DFT results

Crystal	Space group	Theory	Elastic Debye temperature [K]
ordered Mg$_{0.5}$Zn$_{0.5}$Rh$_2$O$_4$	F$\bar{4}$3m	SevenNet-l3i5 (machine-learned potential)	338.6
Rb2KTaO8	I-42m	DFT-PBEsol	229.2
Fe3Co3PdPt2Ni3	Pm	EAM (force field)	300.2
CdZn$_5$Te$_3$Se$_3$	Cm	Stillinger-Weber (force field)	256.2